Al3P2As (Pmn2_1)
functional: r2SCAN meta-GGA
volume: 21.2 Å³ per atom

TiPtGa (P6_3/mmc)
functional: r²SCAN+SOC
volume: 15.2 Å³ per atom